DFT results

Compound, Symmetry, Theory, States at the Fermi level [per eV per atom]
Cr5Se8, No. 12, DFT-r2SCAN, 0.20